Task: estimate the DFT-PBEsol result for CuK₄RbSb₂ [R3̄m].
Answer: lowest zone-centre optic mode frequency (negative when imaginary) 38.29 1/cm

Task: estimate the PET-OMat-S (machine-learned potential) result for CdAu₂GeS₄ [Pmn2₁].
Answer: lowest zone-centre optic mode frequency (negative when imaginary) 24.86 1/cm

Task: estimate the rev-vdW-DF2 result for Mo₂SSe₃ [P3m1] ((0001) biaxial strain, ε = -3%).
Answer: lowest zone-centre optic mode frequency (negative when imaginary) 27.80 1/cm

Task: estimate the DFT-PBEsol result for AlGaZnS₄ [I4̄] (under an applied pressure of 1 GPa).
Answer: lowest zone-centre optic mode frequency (negative when imaginary) 104.9 1/cm, relative permittivity ε_r (electronic contribution, averaged over directions) 5.852, n_avg (long-wavelength limit, mean over directions) 2.419 and signed birefringence (n_ε − n_ω) 0.022

Task: estimate the PET-OMAD-S (machine-learned potential) result for BeHg3S4 [R3m].
Answer: lowest zone-centre optic mode frequency (negative when imaginary) 17.14 1/cm

Q: What does PET-OMat-S (machine-learned potential) give for GaPtCoU₂ [Pmc2₁]?
A: The lowest zone-centre optic mode frequency (negative when imaginary) is 58.62 1/cm.

Task: estimate the MACE-MPA-0 (machine-learned potential) result for In₂CuNi₂ [P3m1].
Answer: lowest zone-centre optic mode frequency (negative when imaginary) 75.87 1/cm

Task: estimate the DFT-PBEsol result for Zn₃Ag₄MgCa₂ [P4̄m2].
Answer: lowest zone-centre optic mode frequency (negative when imaginary) 49.47 1/cm